Within WC, CMo2 [P-3m1] is found to have a mean density of states in a window of roughly ±0.2 eV centred on EF of 0.477 states/eV per atom and a mean carrier speed at the Fermi energy of 6.341 10⁵ m/s.
Within HSE, NiAs-type magnesium telluride (biaxially strained by +1.5% in the (0001) plane) is found to have a calculated Eg^dir of 2.329 eV. In experiments on unstrained MgTe (zincblende, F-43m), the band gap is 3.4 eV (direct, low temperature).
Sn₃Si₆C [Imm2] (biaxially strained by +3% in the (001) plane) was studied in r²SCAN (remark: without LO-TO splitting), where its top zone-centre optical mode equals 457 1/cm.
NaInAs₂O₇ [C2] was studied in r²SCAN, where its formation energy per atom equals -1.6 eV atom⁻¹.
rock-salt HfN [Fm-3m] (+2.4% uniaxial strain along [111]) was studied in r²SCAN, where its mean density of states in a window of roughly ±0.2 eV centred on EF equals 0.298 states/eV per atom, its mean carrier speed at the Fermi energy equals 10.86 10⁵ m/s, its E_strained − E_unstrained equals 6.933 meV/atom and its applied uniaxial stress (σ > 0 for tension) equals 7.761 GPa.
Within PET-OMat-S (machine-learned potential), Cs₂MgSiTe₄ [I4̄2m] is found to have a formation energy per atom of -0.7 eV atom⁻¹.
Within PBEsol on HSE06 bands with spin–orbit coupling, SnGeSSe [R3m] (biaxially strained by +3% in the (0001) plane) (remark: doubtful) is found to have an electron mobility averaged over all directions at 300 K of 234.9 cm2/V·s, a mean μe in the strained plane at 300 K of 209.9 cm2/V·s, an electron mobility μ⊥ (perpendicular to the strained plane, T = 300 K) of 284.9 cm2/V·s, a Tr(μh)/3 at T = 300 K of 309.3 cm2/V·s, an average hole mobility in the strained plane at 300 K of 258.9 cm2/V·s and a p-type carrier mobility at 300 K, perpendicular to the plane of applied strain of 410.0 cm2/V·s.
Fe₅SiAs [P4/mmm] (biaxially strained by -3% in the (001) plane) was studied in HSE, where its mean density of states in a window of roughly ±0.2 eV centred on EF equals 0.298 states/eV per atom, its spin polarization around the Fermi energy equals -16.84 % and its largest local spin magnetic moment μ_spin equals 2.778 μB.
Within PET-OMat-S (machine-learned potential), Fe₂CoGe [P4/mmm] (biaxially strained by -0.5% in the (100) plane) is found to have a V/N of 12 A^3/atom.
Within HSE, AlGaTe₃ [Cc] (ε_biax = +2% in the (100) plane, all other strains zero) is found to have a calculated energy gap of 1.2 eV.
Within DD-RSH-CAM, wurtzite-derived beryllium silicon nitride (biaxially strained by -0.8% in the (001) plane) is found to have a calculated Eg^dir of 7.780 eV.
PbMg₃Zn₂Se₆ [Cm] was studied in WC, where its average electron effective mass equals 1.46 m0.